Simulation summary

According to rev-vdW-DF2, N2 adsorbed on Rh(111) precovered with 1.9 acac per nm² (1.57 nm² cell, acac: acetylacetonate) (remark: this method missed its lab check on clean surfaces; the clean surface's cell may differ in width) has a change in adsorption energy from the clean surface (positive if weaker) of -0.04 eV.
At the r2SCAN+rVV10//rev-vdW-DF2 level, CH3CH2OH* on Ru(0001) at an acac precoverage of 2.5 nm⁻² (1.59 nm² cell, acac: acetylacetonate) (remark: the same calculation in rev-vdW-DF2 missed its lab check on clean surfaces; the clean surface's cell may differ in width) shows a change in adsorption energy from the clean surface (positive if weaker) of -0.05 eV.